| Formula | Case | Theory | Remark | Quadrupole coupling C_Q of ¹⁷O [MHz] |
|---|---|---|---|---|
| amorphous indium gallium zinc oxide with an atomic ratio of In:Ga:Zn = 3:1:2 | O atom (bonded to 2 In and 1 Ga; 3.57 Å from the defect) at interstitial H (charge -1; as a hydroxyl; nearest metals Ga at 2.5 Å, In at 2.8 Å, Zn at 2.8 Å, Zn at 3.2 Å and Ga at 3.3 Å) | LAK on r2SCAN geometries | such values missed their lab check; a learned potential made the glass; it may ionize in a larger cell; metals trap two of the electrons, and in HSE06 such forms are almost never as stable as charge +1 | 3.60 |